{"formula": "(30-31) HfNi6Si4 surface", "sg": "P-6m2, No. 187", "case": "no spin", "xc": "r²SCAN", "E_surf [J/m2]": 1.99}
{"formula": "MnFe14Ga", "sg": "Cmmm", "xc": "r²SCAN", "maximum on-site magnetic moment [μ_B]": 3.17, "magnetization [T]": 2.41, "absolute spin polarisation at the Fermi level [%]": 54, "energy of the lowest non-ferromagnetic order relative to the ferromagnetic state [meV per magnetic atom]": 10}